r2SCAN gives a-In-Zn-O (In:Zn = 5:1) containing an O_i defect (where, in charge state 0, a peroxide bond joins an O with 2.12 and 2.19 Å bonds to In and an O with 2.18 and 2.42 Å bonds to In, EF at the conduction band bottom, referenced to half the energy of O2) (remark: a learned potential made the glass; not checked against measurements, and a related check on crystals missed; one site in one model) a defect formation energy, q = -2 of 0.11 eV. optB88-vdW//rev-vdW-DF2 gives CH3O adsorbed on the Al-terminated Ni2Al3(10-11) surface (remark: the same calculation in rev-vdW-DF2 missed its lab check) a formation energy taking CH4(g), H2O(g) and H2(g) as reference states of -0.94 eV. optB88-vdW//rev-vdW-DF2 predicts that adsorbed Si atom on Si-precovered Mo(321), precoverage 5.4 × 10¹⁴ cm⁻² (lateral cell area: 1.11 nm²) (remark: the same calculation in rev-vdW-DF2 missed its lab check on clean surfaces) has an E_f (vs. SiH4(g), H2(g)) of -0.59 eV and an E_ads − E_ads(clean surface), positive if weaker of 1.05 eV. rev-vdW-DF2 gives Al(N(CH3)2)(acac) adsorbed on Al/Ru-terminated RuAl(110) (acac: acetylacetonate) (remark: this method missed its lab check) a formation energy E_f with respect to solid aluminum and gaseous CH4, H2O, NH3 and H2 of 2.73 eV. RPBE//rev-vdW-DF2 predicts that Ir(cyclo[C(CH2CH2)CHCHCHCH])(ads) on iridium (100) (remark: the same calculation in rev-vdW-DF2 missed its lab check; an adsorbate's ring lies on the surface, and has nearly left its metal) has a reaction energy of formation from solid iridium, gaseous CH4 and gaseous H2 of 7.42 eV. r²SCAN+rVV10//rev-vdW-DF2 predicts that Ti(HN(CH3)2)(N(CH3)2)Cp(NH) adsorbed on N/Ti-terminated TiN(100) (remark: the same calculation in rev-vdW-DF2 missed its lab check; some starts fell apart, so it may be short-lived) has a formation energy ΔEf with respect to solid titanium and gaseous CH4, NH3 and H2 of 6.52 eV. RPBE//rev-vdW-DF2 gives cyclo[C(CHCH2)CHCHCHCH] adsorbed on Al-terminated NiAl(100) (remark: the same calculation in rev-vdW-DF2 missed its lab check) an E_f (vs. CH4(g), H2(g)) of 7.27 eV. r²SCAN+rVV10//rev-vdW-DF2 predicts that SiH2Cl adsorbed on Si-terminated MnP-type RhSi(011) (axes b < a < c) precovered with 4.4 CH2CHCH2 per nm² (lateral cell area: 1.58 nm²) (remark: the same calculation in rev-vdW-DF2 missed its lab check on clean surfaces; the layer rearranges into a higher form than its reference, and a lower one may exist) has a formation energy taking SiH4(g), HCl(g) and H2(g) as reference states of -1.51 eV. HSE06 predicts that near-interfacial Ga_i defect in an a-HfO2/a-In3GaZn2O8 stack (0.6 Å into the amorphous In3GaZn2O8 from interface 2, bonded to 6 O at charge +3, Fermi level at the VBM of amorphous In3GaZn2O8, against α-Ga) (remark: one site in one model; includes a wider rearrangement of the stack; not converged with the cell's size; a hybrid's energy for a metal is a doubtful reference; not checked against measurements) has a formation energy (q = +3) of -8.03 eV. optB88-vdW//rev-vdW-DF2 gives CHCCCHCHO(ads) on Rh(100) (remark: the same calculation in rev-vdW-DF2 missed its lab check) a formation energy taking CH4(g), H2O(g) and H2(g) as reference states of 5.24 eV. HSE06 gives an O vacancy near the interface of nitrided SiO2 on 4H-SiC(11-20) (2.6 Å into the amorphous SiO2 from interface 1, at a site bonded to 2 Si, Fermi level at the VBM of 4H-SiC, against O2 molecules) (remark: one site in one model; a charge may be bound only by the small cell; not checked against measurements) a formation energy (q = +1) of 6.60 eV. HSE06 predicts that Ta on Hf's site near the interface of monoclinic HfO2(001) on amorphous SiO2 (1.0 Å into the monoclinic HfO2 from interface 2, at a site bonded to 7 O, Fermi level at the VBM of monoclinic HfO2, against bcc Ta and hcp Hf) (remark: one site in one model; a hybrid's energy for a metal is a doubtful reference; not checked against measurements) has a formation energy (q = +1) of -1.45 eV, a formation energy (q = 0) of 3.41 eV and a formation energy (q = -1) of 9.09 eV. optB88-vdW//rev-vdW-DF2 gives the SiClCH3–TiSi2(131) adsorption system (Strukturbericht C54 substrate, Si/Ti termination, Miller indices in the a < b < c setting) (remark: the same calculation in rev-vdW-DF2 missed its lab check) a formation energy relative to CH4(g), SiH4(g), HCl(g) and H2(g) of -1.81 eV. HSE06 gives interstitial Cl in amorphous InGaZnO4 of low density (4.75 g/cm³) (at a site where it rests at charge -1 as a chloride ion, with Cl bonded to Zn at 2.31 Å, Zn at 2.41 Å, Fermi level at the conduction band minimum, against ½Cl2) (remark: a learned potential made the glass; not checked against measurements; one site in one model) a defect formation energy, q = -1 of -2.12 eV. optB88-vdW//rev-vdW-DF2 gives SiHI2 adsorbed on Si-terminated tetragonal MoSi2(112) precovered with 4.0 N(CH3)2 per nm² (1.24 nm² cell) (remark: the same calculation in rev-vdW-DF2 missed its lab check on clean surfaces; the surface itself rearranges) a formation energy taking HI(g), SiH4(g) and H2(g) as reference states of -1.63 eV. r2SCAN predicts that Si-on-Ga substitution near the Si3N4/polar GaN interfaces (1.5 Å into the GaN from interface 2, the N face, (000-1), of GaN against Si3N4, at a site bonded to 4 N, Fermi level at the VBM of GaN, against Si and α-Ga) (remark: one site in one model; not checked against measurements) has a formation energy (q = +1) of -3.04 eV.